Simulation summary

LaMoO4 (C2/c, No. 15) by DFT (r2SCAN) => polycrystalline longitudinal sound velocity 5.715 km/s, shear sound speed (polycrystalline) 2.952 km/s, Debye temperature derived from elastic moduli 410.7 K
InGaAl4N3P3 (Cm, No. 8), +3% axial strain along [100] at fixed cross-section by DFT-PBEsol (remark: without LO-TO splitting) => highest-frequency Γ mode without LO–TO splitting 668 cm^-1
15R-ZnS (R3m, No. 160), uniaxial [11-20] strain of +1.2% by DFT (r2SCAN) => ⟨ε⊥⟩ -0.349 %
MgZn2Se3 (P63mc, No. 186) by DFT (r2SCAN) => direction-averaged hole mass mh (harmonic mean) 0.392 mₑ
Au2CdHfSe2Te2 (Fmm2, No. 42) by DFT-PBEsol (remark: without LO-TO splitting) => highest-frequency Γ mode without LO–TO splitting 226 cm^-1
TiAu2Zn (Fm-3m, No. 225) by DFT (r2SCAN) => formation energy per atom -0.4 eV/atom
ordered Ba0.5Ca0.5 (R-3m, No. 166) by DFT-PBEsol => ρph(300 K) in the ab plane 46.93 μΩ cm, e-ph resistivity at 300 K (I ∥ c) 54.63 μΩ cm, electron-phonon coupling strength λ 0.328, electron mean free path at 300 K 5.152 nm
InP (P63/mmc, No. 194), at p = 2 GPa by optB88-vdW => lowest Γ-point phonon frequency excluding acoustic modes (imaginary reported as negative) 73.66 cm^-1